ZrTiSi₂ (010) surface [Pmn2₁], 20.1 Å thick film | PBE+rVV10L (remark: doubtful: it includes the strain energy of another functional's geometry) | surface energy σ: 2.73 J m⁻²
GaAl₄P₅ (100) surface [I4̄m2], 3.9 Å thick film | BLYP+D3 (remark: doubtful: it includes the strain energy of another functional's geometry) | surface energy σ: 0.90 J m⁻²